Simulation summary

Task: estimate the DFT-PBE result for an ultrathin sheet of Sc2Se2Te.
Answer: electron affinity 4.62 eV

Q: What does DFT-HSE06 give for an ultrathin sheet of H3OF?
A: The electron affinity is 1.39 eV.

Task: estimate the DFT-PBE result for a sheet of CdCl2.
Answer: electron affinity 3.97 eV

Q: What does DFT-PBEsol give for an ultrathin sheet of SnMgO2 (+2% in-plane biaxial strain)?
A: The electron affinity is 2.86 eV.

Task: estimate the DFT-PBEsol result for an ultrathin sheet of BiSbBr6.
Answer: electron affinity 4.20 eV

Task: estimate the DFT-PBE result for a sheet of GeSe (remark: doubtful).
Answer: electron affinity 3.31 eV

Q: What does DFT-r2SCAN give for an ultrathin sheet of PbSnCl4 (uniaxial strain of +2% parallel to the shortest primitive vector)?
A: The electron affinity is 4.26 eV.

Task: estimate the PBE+U result for an ultrathin sheet of NiCl2 (+2.4% in-plane biaxial strain).
Answer: electron affinity 4.67 eV

Q: What does PBE0@PBE give for an ultrathin sheet of InS?
A: The electron affinity is 3.05 eV.

Q: What does HSE06@PBE give for an ultrathin sheet of GaSe (lattice fixed to that of GaS)?
A: The electron affinity is 3.29 eV.

Q: What does PW91 give for an ultrathin sheet of GeTe?
A: The electron affinity is 3.38 eV.

Task: estimate the DFT-PBEsol result for an ultrathin sheet of NaNbCl6.
Answer: electron affinity 5.32 eV